Calculated properties

According to r²SCAN, magnesium metasilicate in Pbcn has a magnetization M of 0.00 μB per atom.
According to r2SCAN with the gap of G0W0 from r2SCAN, with independent particles, K$_2$Mg$_2$Si$_2$O$_7$ in P$\bar{3}$1m (gap: G0W0) has a maximum principal long-wavelength index of refraction of 1.60 and a WDD single-effective-oscillator energy E$_o$ of 15.8 eV.